When CsIO3 (R3m) (-1.6% biaxial strain in the (0001) plane) is calculated with DFT-PBEsol (remark: without LO-TO splitting), the highest-frequency Γ mode without LO–TO splitting is 701 cm^-1.

When Cd2Al3GaS8 (C2) is calculated with SCAN (remark: doubtful), the harmonic average of the effective mass of holes over crystal directions is 1.032 m_e.

When HfTaO4 (P4/nmm) is calculated with DFT-r2SCAN, the DOS within ~0.4 eV of E_F is 0.662 states/eV per atom.

When SiH3Br (Cmc21) is calculated with MACE-MPA-0+D3(BJ) (machine-learned potential), the formation enthalpy is -0.4 eV atom⁻¹.

When AgBiTe (C2/c) is calculated with HSE12, the calculated lowest direct band-gap energy E_dir is 0.868 eV.

We ran MACE-MPA-0 (machine-learned potential) on RhPt3 (Pmmn) and found that its bulk modulus B is 223 GPa.

When SrNb2Se6 (P-31m) is calculated with DFT-PBEsol (remark: doubtful: the gap is so narrow that the bands may be inverted), the conduction-band effective mass is 0.57 m_e.

We ran PET-OMat-S (machine-learned potential) on SrZnBiH (P3m1) and found that its Hill-averaged shear modulus G_H is 23.56 GPa, its isotropic Young's modulus in the Voigt–Reuss–Hill (VRH) scheme is 58.71 GPa, its elastic tensor component C11 is 84.97 GPa, its elastic tensor component C12 is 29.50 GPa, its elastic tensor component C13 is 19.69 GPa and its elastic tensor component C33 is 52.06 GPa.

When Zr2Ga3 (Cmcm) is calculated with DFT-PBEsol, the Debye temperature from elastic wave velocities is 388.0 K.

When cubic SnTe is calculated with DFT (LDA) (remark: doubtful: it includes the strain energy of another functional's geometry), the relative energy vs. the I4/mmm polymorph is -87.28 meV per atom.

We ran DFT-HSE06 on NiIr2Cu21 (P2/m) and found that its formation enthalpy is 0.1 eV atom⁻¹.

We ran HLE17 on Hg3ZnSe2Te2 (R3m) and found that its calculated bandgap is 0.0 eV.

We ran PBE0-1/3 on LuF3 (Pmmn) (on the lattice of LaF3) and found that its calculated lowest direct band-gap energy E_dir is 9.641 eV.

We ran DFT-PBEsol on ScHf2NbO8 (I-4m2) and found that its mean atomic volume is 13 A^3/atom.

We ran r2SCAN+D3(BJ) on C7H6N4Se3 (P-1) (on the lattice of C7H6N4S3) and found that its harmonic average of the effective mass of holes over crystal directions is 2.483 m_e.

When SnCd3STe3 (P3m1) (-0.8% biaxial strain in the (11-20) plane) is calculated with DFT-PBEsol, the mean atomic volume is 33 A^3/atom.

We ran DFT-HSE06 on ordered Zn0.5Mg0.5Se (Cm) (Pm order) and found that its theoretical density is 4.160 g/cm³ and its ⟨d_NN⟩ is 2.496 Å.

We ran MACE-MPA-0 (machine-learned potential) on Co4AgNi (P-6m2) and found that its lowest Γ-point phonon frequency excluding acoustic modes (imaginary reported as negative) is 45.87 cm^-1.

When V6CrMn (Cmmm) is calculated with OFR2, the DOS within ~0.2 eV of E_F is 1.144 states/eV per atom.

When CsRb2MnO4 (I-42m) (at 0.5 GPa) is calculated with rMS-RPBEl, the net magnetic moment μ is 0.2 μ_B/atom.

When Ca2Co3Zn (R-3m) is calculated with DFT (LDA), the DOS within ~0.2 eV of E_F is 0.935 states/eV per atom, the spin polarisation near the Fermi level is -56.39 % and the maximum local spin moment is 1.094 μB.

We ran DFT-HSE06 on BaSrCo4O8 (P-3) (-1.5% uniaxial strain along [0001]) and found that its maximum local spin moment is 3.062 μB.

We ran rVV10 on BiOF (R-3m) (+3% shear strain between [1-100] and [0001]) and found that its conduction-band effective mass is 0.51 m_e.

We ran DFT-r2SCAN on RhSnTe (P21/c) (at 1 GPa) and found that its mean atomic volume is 22 A^3/atom.

When Ti4Mn3Fe (I4/mmm) is calculated with DFT-r2SCAN, the DOS within ~0.4 eV of E_F is 1.082 states/eV per atom.

When CoPt2Cu3 (Pmmm) (+1.5% biaxial strain in the (001) plane) is calculated with WC, the DOS within ~0.2 eV of E_F is 0.719 states/eV per atom, the spin polarisation near the Fermi level is -49.28 % and the maximum local spin moment is 1.896 μB.

We ran DFT (LDA) on ordered HfS1.5Te0.5 (P3m1) (on the lattice of Pt2S3Te) (remark: doubtful: it relaxed to a cell whose proportions differ from the given one's by over 8%) and found that its DOS within ~0.2 eV of E_F is 0.283 states/eV per atom.

When C7H4NiO2S7 (C2/c) is calculated with r2SCAN+D3(BJ), the a is 11.82 Å, the lattice parameter b is 15.83 Å, the c is 8.240 Å, the theoretical density is 2.140 g/cm³, the ⟨d_NN⟩ is 1.444 Å and the lattice angle β of the conventional cell is 125.7 degrees.

When FeCu4CoAl6 (Amm2) is calculated with PET-OMat-S (machine-learned potential), the formation enthalpy is -0.3 eV atom⁻¹.

We ran MACE-MPA-0 (machine-learned potential) on Ag12Al5Zn (P-62m) and found that its lowest Γ-point phonon frequency excluding acoustic modes (imaginary reported as negative) is 61.88 cm^-1.

When rutile TaO2 (+1.5% uniaxial strain along [100]) is calculated with DFT-r2SCAN, the DOS within ~0.2 eV of E_F is 0.353 states/eV per atom, the energy difference ΔE with respect to the unstrained lattice is 1.397 meV per atom and the uniaxial stress (+ tensile, − compressive) is 2.826 GPa.

When Ag2CuAu2 (I4mm) is calculated with DFT-r2SCAN, the theoretical density is 13.78 g/cm³, the ⟨d_NN⟩ is 2.752 Å, the a is 2.862 Å, the c is 19.81 Å and the mean radius of the first coordination shell around the gold site is 2.975 Å.